AuCu8Hg4Se8Si3Te8 [C2]
functional: r2SCAN+rVV10
formation energy: -0.18 eV atom⁻¹